Calculated properties

rutile TiO2 [P42/mnm], W on Ti's site, charge +1, spin 1/2, about D2h symmetry, nucleus: Ti with 6 O at 1.93 to 1.99 Å, 2.98 Å from the atom with the most spin, mean of 2 alike by HSE06 (remark: hardly checked against measurements for such a metal) -> isotropic HFCC of titanium-47 -8.22 MHz, ⁴⁷Ti anisotropic hyperfine coupling b (A∥ = a + 2b) -0.22 MHz